Computed values

## KNaBe₂F₆ [P1, triclinic]
r2SCAN+rVV10 results
net spin moment: 0.00 μB/atom

## Co₂FeAl [Fm3̄m, cubic]
r2SCAN results
net spin moment: 1.25 μB/atom
experiment: saturation moment per atom = 1.23 μB (L2_1)

## Hg₂ZrF₈ [I4̄2m, tetragonal]
r2SCAN results
net spin moment: 0.00 μB/atom

## ZnGa₂Se₄ [Pmm2, orthorhombic]
r2SCAN results
net spin moment: 0.00 μB/atom

## Pb2OF2 [Cmme]
r2SCAN results
net spin moment: 0.00 μB/atom

## Cs₆Ge₃Br₂Cl₁₀ [Cm, monoclinic]
r2SCAN+rVV10 results
net spin moment: 0.00 μB/atom

## MgReN3 [Cc]
r2SCAN results
net spin moment: 0.00 μB/atom

## Li₃TiS₃I [Pm, monoclinic]
r2SCAN+rVV10 results
net spin moment: 0.00 μB/atom

## Zr(OH)₂F₂·5H₂O [P2/c, monoclinic]
r2SCAN+rVV10 results
net spin moment: 0.00 μB/atom

## Si2(CN2)N2 [Aea2]
r2SCAN+D4 results
net spin moment: 0.00 μB/atom

## LiGaAl [Cmcm]
r2SCAN results
net spin moment: 0.00 μB/atom

## BaPt [Cmcm]
r2SCAN results
net spin moment: 0.00 μB/atom

## CsCo₂As₂ [I4/mmm, tetragonal]
r2SCAN results
net spin moment: 0.00 μB/atom

## CuAuBr₄ [I4̄, tetragonal]
r2SCAN+rVV10 results
net spin moment: 0.00 μB/atom

## MoAlB₄ [P6/mmm, hexagonal]
r2SCAN results
net spin moment: 0.00 μB/atom

## Si₈BAs [P1, triclinic]
r2SCAN results
net spin moment: 0.00 μB/atom

## Ba₃Pd₂ [R3̄m, rhombohedral]
r2SCAN results
net spin moment: 0.00 μB/atom

## V4SiSb2 [I4/mcm]
r2SCAN+rVV10 results
net spin moment: 0.00 μB/atom

## LaAg2Al3 [P6/mmm]
PBE results
net spin moment: 0.00 μB/atom

## Ba₃Si₄ [Immm, orthorhombic]
r2SCAN+rVV10 results
net spin moment: 0.00 μB/atom

## NiTa₂S₅ [Cmcm, orthorhombic]
r2SCAN+rVV10 results
net spin moment: 0.00 μB/atom

## La₂IO₆Cl [P2₁2₁2, orthorhombic]
r2SCAN results
net spin moment: 0.00 μB/atom

## HfTlPb [P4/nmm]
r2SCAN results
net spin moment: 0.00 μB/atom

## LaSbTe [P4/nmm, tetragonal]
r2SCAN+rVV10 results
net spin moment: 0.00 μB/atom

## BaInAsO [Cmc2₁, orthorhombic]
r2SCAN results
net spin moment: 0.00 μB/atom

## KLiNb₂O₆ [R3, rhombohedral]
r2SCAN results
net spin moment: 0.00 μB/atom

## CdZn2PBr3 [Pm]
r2SCAN+rVV10 results
net spin moment: 0.00 μB/atom

## CsIn₃ [P6₃/mmc, hexagonal]
r2SCAN+rVV10 results
net spin moment: 0.00 μB/atom

## Ba₂ZrTiS₆ [I4/m, tetragonal]
r2SCAN+rVV10 results
net spin moment: 0.00 μB/atom

## BaRh₂Sb₂ [I4/mmm, tetragonal]
r2SCAN+rVV10 results
net spin moment: 0.00 μB/atom

## KCoO₂ [I4̄2d, tetragonal]
r2SCAN+U results
net spin moment: 0.00 μB/atom

## Na9NS3 [Pm-3m]
r2SCAN results
net spin moment: 0.00 μB/atom